| Formula | Symmetry | Case | Theory | Remark | Result |
|---|---|---|---|---|---|
| ordered PbS0.125Se0.875 | P-6m2, No. 187 | - | vdW-DF | - | theoretical smallest direct gap 1.292 eV |
| Co1 Mo1 Ta6 W4 | Imm2, No. 44 | - | EAM (force field) | - | cell volume per atom 16.5 Å³/atom |
| N2 Ti1 Zn1 | I-42d, No. 122 | - | PBEsol+DMFT | - | theoretical bandgap energy 2.53 eV |
| C1 Ge2 Pb1 | P3m1, No. 156 | on the lattice of SnGe2C | mBEEF | - | N(E) within ~0.2 eV of EF 0.272 states/eV per atom |
| Co2 Mg1 O3 | C2/m, No. 12 | - | rigid-ion Morse (force field) | - | cell volume per atom 9.5 Å³/atom |
| Ir1 Mg3 O6 | R-3, No. 148 | - | DFT (PBEsol) | - | theoretical bandgap energy 0.00 eV |
| Ca1 S3 Sn2 | P-3m1, No. 164 | - | hybrid DFT (HSE06) | - | theoretical smallest direct gap 0.905 eV; median energy of optical excitations 4.236 eV |
| Fe1 Pb1 Ru1 Zr1 | F-43m, No. 216 | - | SevenNet-0 (machine-learned potential) | - | cell volume per atom 17.0 Å³/atom |
| Hg1 Te7 Zn6 | I-4m2, No. 119 | - | DFT (r2SCAN) | - | unit cell dimension a 4.364 Å; c lattice constant 43.39 Å; ρ 5.972 g cm⁻³; average distance from each atom to its closest neighbor 2.664 Å |
| ordered Ga0.5Al0.5N | P3m1, No. 156 | P3m1 order with 25% unlike pairs | DFT (r2SCAN) | - | unit cell dimension a 3.146 Å; c lattice constant 20.36 Å; ρ 4.745 g cm⁻³; average distance from each atom to its closest neighbor 1.908 Å |
| As4 Ca1 Mg5 | P-3m1, No. 164 | +2% biaxial strain in the (0001) plane | DFT (PBEsol) | - | cell volume per atom 22.6 Å³/atom |
| Al2 Cu3 Nb1 | P6_3/mmc, No. 194 | - | DFT (r2SCAN) | - | cell volume per atom 13.7 Å³/atom |
| Pt1 Rh2 Sc3 | P4/mmm, No. 123 | -2% biaxial strain in the (001) plane | PET-OMAD-S (machine-learned potential) | - | E(ε) − E(0) 3.873 meV atom⁻¹; mean biaxial stress (tension positive) -2.044 GPa |
| As1 In1 S3 Se1 | P1, No. 1 | on the lattice of InPS3Se | hybrid DFT (HSE06) | - | theoretical bandgap energy 2.61 eV |
| Hg1 Pb2 S2 Te1 | I-4m2, No. 119 | - | hybrid DFT (HSE06) | - | theoretical bandgap energy 0.88 eV |
| Co2 Fe1 Ni4 Pd1 | P-4m2, No. 115 | - | SevenNet-l3i5 (machine-learned potential) | without LO-TO splitting | highest phonon wavenumber at q = 0 (without LO–TO splitting) 278 cm-1 |
| CO2-III | Cmce, No. 64 | - | DFT (LDA) | - | lowest zone-centre optic mode frequency (negative when imaginary) 78.98 cm-1 |
| TiV2Mn | Fm-3m | - | DFT (LDA) | - | lowest zone-centre optic mode frequency (negative when imaginary) 243.6 cm-1 |
| Mn1 Pd5 | Cmmm, No. 65 | - | PET-OMat-S (machine-learned potential) | - | B0 147 GPa |
| Au1 Co2 Sn4 | R-3m, No. 166 | at 10 GPa | DFT (r2SCAN) | - | N(E) within ~0.2 eV of EF 0.427 states/eV per atom |
| Ag1 Au1 S4 Si1 Zn1 | I-4, No. 82 | - | DFT (PBEsol) | - | theoretical bandgap energy 0.78 eV |
| alpha-Ta2C | - | - | DFT (PBEsol) | - | elastic stiffness constant C13 150.6 GPa; elastic stiffness constant C33 521.4 GPa; elastic stiffness constant C44 135.2 GPa; Poisson's ratio (Voigt–Reuss–Hill average) 0.270; polycrystalline longitudinal sound velocity 5.559 km/s; vt (polycrystal) 3.122 km/s |
| TaVIr6 | P-6m2 | - | MACE-MPA-0 (machine-learned potential) | - | elastic stiffness constant C44 136.6 GPa; Poisson's ratio (Voigt–Reuss–Hill average) 0.292; polycrystalline longitudinal sound velocity 5.420 km/s; vt (polycrystal) 2.937 km/s; Debye characteristic temperature from elastic data 399.1 K |
| Au4Pd4Ge | I4/mmm | - | MACE-MPA-0 (machine-learned potential) | - | G_Hill 26.99 GPa; Hill Young's modulus EH 75.70 GPa; elastic stiffness constant C11 210.6 GPa; elastic stiffness constant C12 90.15 GPa; elastic stiffness constant C13 108.8 GPa; elastic stiffness constant C33 142.4 GPa |